At the r²SCAN+rVV10 level, Ca₄BiSbN (I4mm, No. 107) shows a ħω_p (intraband, unscreened) of 2.48 eV, a lowest principal unscreened plasma frequency of 2.11 eV, a lowest plasmon energy of 1.55 eV, a width of the transparency window above the plasmon of 0.00 eV, a percentage of solar radiation absorbed by an opaque slab of 68 % and a luminous transmittance of a 10 nm thick film of 90 %.
At the DFT-r2SCAN level, VCo₂Pt₆ (Fmmm, No. 69) shows a V spin moment magnitude (with SOC) of 0.99 Bohr magnetons, a Co spin moment magnitude (with SOC) of 2.09 Bohr magnetons, a Pt spin moment magnitude (with SOC) of 0.18 Bohr magnetons and a total ms (with SOC) of 3.88 μB per formula unit.
At the r²SCAN+rVV10 level, La₂AgScTe₅ (Cmc2₁, No. 36) shows an average partial charge on silver by Bader partitioning of -0.03 e, an average partial charge on lanthanum by Bader partitioning of 1.72 e, an average partial charge on scandium by Bader partitioning of 1.67 e and an average partial charge on tellurium by Bader partitioning of -1.02 e.
At the DFT-r2SCAN level, BaMn₂P₂ (I4/mmm, No. 139) shows an average Bader volume per Ba atom of 26.6 Å3, an average Bader volume per Mn atom of 12.9 Å3 and an average Bader volume per P atom of 27.1 Å3.